## PoSbI [C2/m], Te substitutional on I, 1 in 12
HSE06+D3(BJ) results
remark: doubtful: it includes the strain energy of another functional's geometry
substitution energy: 1.61 eV

## In2Ga4Te3S3 [Cm]
vdW-DF-cx results
hole mass (harmonic mean over directions): 0.643 m_e

## ZrMo2B4 [Immm]
mBEEF results
remark: doubtful: it includes the strain energy of another functional's geometry
energy of formation: -0.61 eV per atom

## AgP3O8 [C2/m]
r2SCAN+D3(BJ) results
remark: doubtful: it relaxed to a cell whose proportions differ from the given one's by over 8%
calculated widest gap near the Fermi level: 3.539 eV
calculated gap between filled and empty levels: 3.539 eV

## Hg2Zn3CdS2Se4 [P1]
GGA-PBEsol results
remark: doubtful: it relaxed to a cell whose proportions differ from the given one's by over 8%
hole mass (harmonic mean over directions): 0.121 m_e
shear modulus (Hill average): 21.54 GPa
Young's modulus (Hill average): 57.81 GPa
highest zone-centre vibration of the computed cell: 303.6 cm⁻¹
energy of mixing from HgZn2SSe2 and HgCd2SSe2 in the Cm structure: 2.173 meV/atom
Poisson's ratio (Hill average): 0.342

## 4H-germanium, (10-11) surface, 4.2 Å film, hydrogen-capped
HSE results
calculated smallest direct gap: 2.578 eV

## CaFe2BiO6 [R3]
HSEsol results
largest spin moment on one atom: 3.919 μB

## uranium diboride (UB2) [P6/mmm], La substitutional on U, 1 in 12
r2SCAN+SOC results
density of states within about 0.4 eV of the Fermi level: 0.995 states/eV per atom

## Bi3InS6 [Cm], Zn substitutional on Bi (site 3 of 3), 1 in 9
PET-OMat-S (machine-learned potential) results
remark: doubtful: it includes the strain energy of another functional's geometry
substitution energy: 0.25 eV

## Ba2Cu2CoO2Se2 [I4/mmm]
GGA-PBEsol results
volume: 17.5 Å³ per atom

## TlZnCl3 [C2/m], (001) surface, 14.6 Å film
r2SCAN+SOC results
remark: doubtful: it includes the strain energy of another functional's geometry
surface energy: 0.07 J/m²

## FeNi6 [R-3], (10-11) surface, 8.2 Å film
HLE17 results
calculated band gap: 0.00 eV

## Zr5Te6 [P-3m1], Br substitutional on Te (site 3 of 3), 1 in 18
OFR2 results
remark: doubtful: it includes the strain energy of another functional's geometry
substitution energy: 0.15 eV

## KAgLa2Cd2F12 [P-6]
HSE results
volume: 14.1 Å³ per atom

## Ba8Rh3Ag [R-3m], neutral Ba vacancy defect (next to 1 Ag and 2 Rh), 24-atom cell, from the pure elements
HSE results
remark: doubtful: it includes the strain energy of another functional's geometry
defect formation energy: 1.17 eV

## IrRh [Pmmn]
r²SCAN results
density of states within about 0.2 eV of the Fermi level: 1.051 states/eV per atom

## Mg2Ir5ZnB2 [P4/mbm], neutral B vacancy defect, 40-atom cell
HSE results
density of states within about 0.4 eV of the Fermi level: 0.279 states/eV per atom

## Ni5SnSe2 [I4/mmm], sheet, 2 layers
TM results
work function: 4.75 eV

## Na2MnZrSe4 [P2/m], neutral Zr-on-Mn antisite defect, 32-atom cell
HISS results
remark: not the ground state
calculated widest gap near the Fermi level: 1.216 eV
calculated gap between filled and empty levels: 0.000 eV
net spin moment of the cell: 15 μB
largest spin moment on one atom: 4.663 μB

## Ag2MnSnS4 [I-4]
HSE results
calculated widest gap near the Fermi level: 1.800 eV
calculated gap between filled and empty levels: 1.800 eV
largest spin moment on one atom: 4.421 μB
measured: Ag2MnSnS4 (monoclinic): band gap = 2.0 eV

## ordered NaInAs0.25P0.75 [P1]
GGA-PBEsol results
volume: 25.2 Å³ per atom

## MgZrCo2 [Fm-3m], (110) surface, 6.5 Å film
LDA results
work function: 4.32 eV

## La2Ti3MnB4 [C222]
GGA-PBEsol results
volume: 15.6 Å³ per atom

## orthorhombic lanthanum indium oxide [Pnma], Ga substitutional on In, 12.5% Ga
HSE results
calculated widest gap near the Fermi level: 4.414 eV
calculated gap between filled and empty levels: 4.414 eV